Compound & Space group & Case & Theory & Remark & Calculated band gap [eV] \\
\hline
YbSi(001) & Cmcm & 5.8 Å thin film & r2SCAN+rVV10 & 4f levels left out & 0.00 \\